DFT results

We ran r²SCAN on the (010) surface plane of HoCo2Ga3 in Cmcm, No. 63 (remark: on (010), N next to Ga and Ho, H to Co and Ho) and found that its r2SCAN final-state (FS) energy of NH3 split into neighbouring adsorbates is -1.44 eV.